With HSE06 hybrid DFT, we obtain for a nanosheet of ZrSSe (same cell size and shape as PtSSe) (remark: doubtful) an IP of 6.14 eV.